First-principles data

- Rb3CaCe3S8 (R-3m, no. 166): r²SCAN+rVV10 E_f -2.01 eV per atom
- Sm3BeCrS7 (P63, no. 173): r2SCAN bulk modulus B 63 GPa
- Nb2W5 (R-3m, no. 166): r2SCAN R at λ = 450 nm 53 %, R at λ = 550 nm 56 %, R at λ = 633 nm 60 %, R at λ = 650 nm 60 %
- ScZrNi2Sn2 (R3m): r2SCAN absorption cross section per particle volume (C_abs/V) for a small sphere immersed in water, 400 to 700 nm 8.6 μm²/μm³, absorption cross section per particle volume (C_abs/V) for a small sphere immersed in water, 700 to 1350 nm 3.0 μm²/μm³
- Mg13Ag3 (P-6m2, no. 187): r2SCAN ε_1 at 633 nm -31, imaginary part of the relative permittivity at 633 nm 20
- ordered Hf0.5Zr0.5N (P63/mmc, no. 194): r2SCAN mean Bader atomic volume of hafnium 10.5 Å³, mean Bader atomic volume of zirconium 13.1 Å³, mean Bader atomic volume of nitrogen 12.0 Å³
- Rb3Sr2TaO6 (C2/m, no. 12): r2SCAN effective mass of electrons 0.58 m0
- BaAgTe2Se4 (I-42m): r²SCAN+rVV10 ρλ along the worst axis 63.1 ×10⁻¹⁶ Ω m²
- Sc2RhAl3 (P63/mmc, no. 194): r2SCAN total magnetic moment per atom 0.06 Bohr magnetons per atom
- PdCu6Au5 (Immm): r2SCAN shear modulus 47.2 GPa, Young's modulus (Y) 129 GPa, Poisson's coefficient ν 0.37, density 14.3 g cm⁻³, bulk modulus (K) 161 GPa, universal anisotropy factor A_U 1.0
- RbBe2F5 (C2, no. 5): r2SCAN electron DOS mass m_de 0.59 m0, effective density of states in the conduction band at 300 K 1.1e+19 cm⁻³, energy of the next conduction band above the lowest one 3.09 eV, hole effective mass 9.5 m0, effective hole mass for density of states calculations 15 m0, valence band effective density of states N_v at 300 K 1.4e+21 cm⁻³
- SrRh2B2 (I4/mmm, no. 139): r2SCAN per-atom electron population of the occupied Rh(4d) states 8.2, centre of gravity of the occupied Rh 4d states with respect to the Fermi energy -3.68 eV, per-atom electron population of the occupied B(2p) states 2.4, centre of gravity of the occupied B 2p states with respect to the Fermi energy -3.76 eV
- Ni2Ga3 (P-3m1, no. 164): r2SCAN mean Bader atomic volume of nickel 12.9 Å³, mean Bader atomic volume of gallium 14.1 Å³
- Y6SbP2Se3 (C2/m): r2SCAN per-atom electron population of the occupied Y(4d) states 2.1, per-atom electron population of the occupied Sb(5s) states 1.5, centre of gravity of the occupied Sb 5s states with respect to the Fermi energy -9.94 eV, per-atom electron population of the occupied Sb(5p) states 3.9, centre of gravity of the occupied Sb 5p states with respect to the Fermi energy -2.90 eV, per-atom electron population of the occupied P(3p) states 4.0
- ordered CdTe0.2S0.8 (I-4m2, no. 119): r²SCAN+rVV10 shifted to the HSE06 gap RI (long-wavelength limit) 2.42, electronic dielectric constant 5.84, refractive index at a wavelength of 589 nm 2.59, birefringence in the long-wavelength limit 0.001, Δn at 589 nm 0.140, direct absorption onset at α = 1 μm⁻¹ 1.49 eV
- PuCl2F2 (Cmmm, no. 65): HSE06 theoretical bandgap 2.97 eV
- AgC2O2 (P21/c): r²SCAN+rVV10 rate of change of the band gap with pressure -3.4 meV/GPa, theoretical volumetric deformation potential of the energy gap 0.14 eV, theoretical direct band gap deformation potential ∂E_g,dir/∂ln V -3.12 eV, bulk modulus (K) 41.5 GPa
- Ba2MnScSe5 (Cmc21, no. 36): r²SCAN+rVV10 shear modulus 18.8 GPa, Young's modulus (Y) 49.2 GPa, Poisson's coefficient ν 0.31, density 5.11 g cm⁻³, bulk modulus (K) 41.4 GPa, universal anisotropy factor A_U 1.1
- CuIrS2 (R-3m, no. 166): HSE06 theoretical min. direct gap 2.31 eV, theoretical SOC-corrected band gap 2.04 eV, theoretical smallest same-k valence-to-conduction gap with SOC 2.30 eV
- Ni5Zn2Al (I4/mmm, no. 139): r2SCAN absorption cross section per particle volume (C_abs/V) for a small sphere immersed in water, 400 to 700 nm 23 μm²/μm³, absorption cross section per particle volume (C_abs/V) for a small sphere immersed in water, 700 to 1350 nm 3.8 μm²/μm³
- C11H11NO3S (P-1, no. 2): r²SCAN+rVV10 E_f -0.29 eV per atom
- Tl3LaNp2Se6 (C2/m): r²SCAN+rVV10 effective mass of electrons 0.64 m0
- V5Cr4Co (P4/mmm, no. 123): r2SCAN bare plasma frequency ω_pl 4.58 eV, rms electron group velocity at E_F 3.52 ×10⁵ m/s, ρ_0 × λ 9.30 ×10⁻¹⁶ Ω m², ω_p,min 3.56 eV, maximum plasma energy ħω_p 5.02 eV, ρ × λ (best axis) 7.66 ×10⁻¹⁶ Ω m²
- Mg5ZrIr6 (Cmmm): r2SCAN ε_1 at 633 nm -2.1, imaginary part of the relative permittivity at 633 nm 16